Calculated properties

[r2SCAN] (101)-oriented CdZn₂Se₃ surface (space group Cc): surface formation energy = 0.40 J m-2
[r2SCAN] (101)-oriented PdSn surface (space group Pnma): surface formation energy = 1.05 J m-2
[r2SCAN] (102)-oriented Nb₄WSi₃ surface (space group I4/mcm): surface formation energy = 2.46 J m-2
[r2SCAN+rVV10] (111)-oriented MnGeI₄ surface (space group C2/m): surface formation energy = 0.24 J m-2